First-principles data

* LiNa3P4O12 (No. 5): r²SCAN formation energy per atom -2.40 eV atom⁻¹
* Ta8Sc3Tl2C4S14 (No. 147): r²SCAN formation energy per atom -1.23 eV atom⁻¹
* iron gallium boride (Fe2GaB2) (No. 141): r²SCAN formation energy per atom -0.14 eV atom⁻¹
* Sc3LiSb2Te2 (No. 166): r²SCAN formation energy per atom -1.24 eV atom⁻¹
* nickel iridium oxide (Ni3IrO4) (No. 221): r²SCAN formation energy per atom -0.62 eV atom⁻¹
* BiPb2KSe2S2 (No. 12): r2SCAN+rVV10 formation energy per atom -0.79 eV atom⁻¹
* BaZnBO3F (No. 174): r²SCAN formation energy per atom -2.81 eV atom⁻¹
* intermetallic CrMn (No. 221): r²SCAN formation energy per atom 0.02 eV atom⁻¹
* chalcopyrite Ga0.5Al0.5N: r²SCAN formation energy per atom -1.13 eV atom⁻¹
* potassium lanthanum indium oxide (KLa2InO5) (No. 140): r²SCAN formation energy per atom -2.74 eV atom⁻¹
* Yb4ZrN4 (P2/m): r²SCAN formation energy per atom -1.55 eV atom⁻¹
* Cs2S8O25 (No. 2): r2SCAN+rVV10 formation energy per atom -1.39 eV atom⁻¹
* langasite-type Ga2Sr3Ge4O14: r²SCAN formation energy per atom -2.34 eV atom⁻¹
* WB2O6 (No. 31): r²SCAN formation energy per atom -2.39 eV atom⁻¹
* Hf5B12 (R-3m): r²SCAN formation energy per atom -0.79 eV atom⁻¹
* strontium lead selenide (Sr3PbSe4) (No. 217): r2SCAN+rVV10 formation energy per atom -1.95 eV atom⁻¹
* KSr2Y2Ge2O12As (No. 73): HSE06 formation energy per atom -2.54 eV atom⁻¹
* WBa6O6F6 (No. 148): r2SCAN+rVV10 formation energy per atom -3.49 eV atom⁻¹
* Cu2ZnSiSe4 (Pmn21): HSE06 formation energy per atom -0.55 eV atom⁻¹
* magnesium nickel scandium oxide (Mg10Ni5Sc4O21) (No. 12): HSE06 formation energy per atom -2.67 eV atom⁻¹
* Sn2Nb5O12 (P-1): r²SCAN formation energy per atom -2.45 eV atom⁻¹
* hafnium carbide (Hf2C) (No. 166): r2SCAN+D4 formation energy per atom -0.74 eV atom⁻¹
* cesium yttrium copper selenide (CsY2CuSe4) (No. 63): r2SCAN+rVV10 formation energy per atom -1.76 eV atom⁻¹
* ZnRb2SiSe4 (No. 121): r2SCAN+rVV10 formation energy per atom -1.04 eV atom⁻¹